DFT results

amorphous HfO2 with 6.7 OH per nm², reaction HfCl4 → HfCl3* + Cl* at a full inhibitor layer of butylamine (bound by BuNH2 + OH* → C4H10N* + H2O; 4.2 per nm²), 1.19 nm² cell by ωB97M-V//r2SCAN+rVV10 (remark: not checked against measurements; from a constrained structure, not a true saddle; one patch of a glass that a learned potential made; other bonds change too) => saddle-point energy relative to the isolated reactants -1.80 eV, inhibitor-induced shift in transition-state energy (inhibited minus uninhibited surface, each at its best site) 0.75 eV
gas-phase dissociative electron attachment e⁻ + ZrCp2Cl2 → ZrCp2Cl + Cl⁻ by PBE0-D3(BJ)//ωB97X-D3(BJ) (remark: not checked against measurements) => thermochemical reaction threshold ΔE(0 K) 0.80 eV
amorphous TiO2 with 4.1 OH/nm², reaction O-[C4H12NSi]* + Hf(NMe2)4 → O-Hf(NMe2)3* + [C4H12NSi]NMe2* (Hf(NMe2)4 = tetrakis(dimethylamido)hafnium) at a full inhibitor layer of bis(dimethylamino)dimethylsilane (bound by SiMe2(NMe2)2 + H* → SiC4H12N* + C2H7N; 2.0 per nm²), A = 1.46 nm² per cell by HSE06-D3(BJ)//r2SCAN+rVV10 (remark: not checked against measurements; one patch of a glass that a learned potential made) => reaction energy before product desorption, relative to the separated reactants -0.77 eV
an extra Al atom in amorphous Y2O3, charge +1, mean over cells by r²SCAN (remark: a learned potential made the glass; a saddle is unconfirmed) => Bader net charge q_B of Al at the top of the migration barrier 1.20 e, total magnetic moment at the transition state of migration 0 μ_B, nearest-neighbor distance of Al at the transition state of migration 1.76 Å, strain energy of the glass at the transition state of migration 3.49 eV
MgO [Fm-3m, No. 225], stretched along [111], otherwise unconstrained by r²SCAN => separation of the magnesium–oxygen neighbours most extended by the load at 12.5% applied tensile strain 2.177 Å, separation of the magnesium–oxygen neighbours most extended by the load at 15% applied tensile strain 2.197 Å
a-InGaZnO (In:Ga:Zn = 1:2:1), In atom (with a share of the trapped electrons; neighbours O at 2.14, 2.21, 2.33 and 2.42 Å; nearest metal Zn at 2.57 Å; 2.78 Å from the defect) at interstitial H (charge -1; as a hydroxyl; nearest metals Ga at 2.5 Å, Ga at 2.6 Å, Zn at 2.6 Å, In at 2.8 Å and Ga at 2.8 Å) by HSE06 ΔSCF on r2SCAN geometries (remark: not checked against measurements; a learned potential made the glass; it may ionize in a larger cell; metals trap two of the electrons, and in HSE06 such forms are almost never as stable as charge +1; without the cell's charged background, about 0.2 eV higher per unit of positive charge) => In 3d core-level binding energy shift relative to the In average in the defect-free film -0.99 eV
TaSi2 [P6222, No. 180], 0.2 atomic percent excess silicon by RPBE + dilute-defect thermodynamics (remark: the same calculation in r2SCAN missed its lab check on diffusion in compounds) => c-axis effective activation energy for diffusion mediated by Si vacancies at 300 °C, E_f + E_m 3.47 eV, E_a = E_f + E_m for diffusion along [001] mediated by Ta antisite-vacancy pairs at 300 °C, effective value 8.69 eV, effective activation energy of Si interstitial diffusion along the c axis at 300 °C (formation + migration) 3.61 eV
coherently strained Cu on Pt(110) by GGA-PBEsol (remark: the same calculation in r2SCAN+rVV10 missed its lab check on wetting) => per-atom energy of deposited monolayer 1 relative to the unstrained bulk metal (negative if the film wets the substrate) -0.52 eV, layer 2 addition energy per atom, relative to the equilibrium bulk metal 0.27 eV, surface energy change Δγ at 1 ML, with the film metal referenced to its bulk -0.77 J/m², mean adatom binding energy in the first ML, gas-phase atom reference (positive = bound) 4.59 eV, overlayer-to-subsurface energy difference per atom, E_sub − E_surf, for the first ML capped by one substrate layer 0.37 eV